YNiF5(100) (No. 15), 8.1 Å thick film | DFT-r2SCAN (remark: not the ground state) | largest local magnetic moment (spin contribution) 1.737 μB
akimotoite (MgSiO3) (No. 148), Rh at the Mg position, substitution level 1/14 | DFT-HSE06 (remark: doubtful: differences from other cells or methods may come from unequal k-meshes, smearings or other settings) | largest local magnetic moment (spin contribution) 0.787 μB
perovskite KVF3 (Pm-3m) | DFT (LDA) (remark: not the ground state) | largest local magnetic moment (spin contribution) 2.384 μB
thortveitite-type Mn2P2O7 | r2SCAN+rVV10 (remark: not the ground state) | largest local magnetic moment (spin contribution) 4.396 μB